Calculated properties

rev-vdW-DF2//r²SCAN+rVV10 run on a-SiO2 with 4.1 F/nm², ligand transfer F* + SiCl3(CH3) → Cl* + SiFCl2(CH3), which hands Cl to a top Si atom (originally bonded to 3 O and 1 F), 1.45 nm^2 surface supercell (remark: r2SCAN+rVV10 missed its lab check on barriers; one patch of a glass that a learned potential made; the surface is metastable, as it has a lower form) finished: energy barrier from the adsorbed state = 1.87 eV, transition state energy with respect to the separated reactants = 1.45 eV, reverse barrier from the adsorbed products = 1.44 eV, largest cumulative energy rise from any state to a later one on the reaction and desorption pathway = 1.87 eV
RPBE//r²SCAN+rVV10 run on otherwise H-terminated Si(110), reaction SiH2Cl2(g) → SiHCl2* + H* (dissociative adsorption) at two top atoms that face each other across a trough (bare Si and bare Si), periodic surface cell, 1.25 nm² (remark: r2SCAN+rVV10 missed its lab check on barriers; a barrierless path may exist) finished: energy barrier measured from the adsorbed state = 0.20 eV, ETS relative to separated reactants = 0.42 eV, reverse activation energy = 2.07 eV, ΔE‡_overall, largest rise from any state to a subsequent one = 0.42 eV
r²SCAN+rVV10 run on bare Ge(111), with adatoms and rest atoms (2×2), etch step CH2F2(g) → CH2F (on 1 Ge) + F (on 1 Ge) (CH2F2 breaking its C-F bond), supercell cross-section 1.66 nm² (remark: not checked against measurements) finished: activation energy Ea with respect to the adsorbed reactant state = 1.18 eV, TS energy relative to isolated reactants = 0.97 eV, reverse activation energy = 2.48 eV, effective activation energy Ea,eff (greatest rise from any state to any later state) = 1.18 eV